First-principles data

compound	space group	theory	result	experimental value
NaLiNiH4	Pmmm	PBEsol, harmonic	lowest Γ-point optical phonon frequency (PBEsol, negative if imaginary) 132 cm^-1; GGA-PBEsol frequency of the top Gamma-point phonon excluding the LO shift 1857 cm^-1; min ωph(q) over cell-doubling q (PBEsol, < 0 if imaginary) 41 cm^-1; most negative phonon frequency (PBEsol, 0 if no imaginary modes) 0 cm^-1; highest phonon frequency calculated with PBEsol 1882 cm^-1; average phonon frequency (PBEsol) 695 cm^-1	-
Re1 Zn4	No. 87	PBEsol	heat of formation 0.2 eV atom⁻¹	-
Bi1 In1 S1 Se2	No. 160	r2SCAN with spin-orbit coupling	uniaxial spin fraction at the CB edge (r2SCAN) 50 %; r2SCAN spin splitting at the conduction band minimum 150 meV; r²SCAN spin-splitting energy ΔE at the VBM 83 meV; linear spin-splitting coefficient at the conduction band minimum (r2SCAN) 1.40 eV Å; valley splitting Δv of the valence band edge at the r²SCAN level 0.000 meV	-
beta-B2O3	Cmc21	PBEsol	heat of formation -2.5 eV atom⁻¹	B2O3 (α (hexagonal), P3121): formation enthalpy -1272.8 kJ/mol, or -2.6383 eV/atom (single crystal)
In1 Lu1 Pb1 S4	No. 62	r2SCAN	density 6.44 g cm⁻³	-
Cs2 F5 Ga1	No. 123	HSE06	calculated band-gap energy 7.7 eV	-
Ba2 K1 Nb3 O10	No. 63	r2SCAN	cell volume per atom 15 Å³ per atom	-
As1 Be1 K1	No. 62	HSE06	net spin moment 0.0 μ_B/atom	-